Formula  Space group  Functional  Formation energy [eV per atom]
VFe6Ge  R-3m  DFT-r2SCAN  -0.1